Simulation summary

Formula	Symmetry	Case	Functional	Result
Ga2SeS	P-6m2, No. 187	-	HSE03	theoretical max. energy gap near EF 1.896 eV; theoretical HOMO-LUMO gap 1.896 eV
MoCaBa2O6	I4/m, No. 87	point defect La_Ba, 1 in 6	HSE06+D3(BJ)-ATM	theoretical max. energy gap near EF 2.458 eV; theoretical HOMO-LUMO gap 0.444 eV; total spin magnetic moment of the cell 1 μB; maximum atom-resolved spin moment 0.480 μB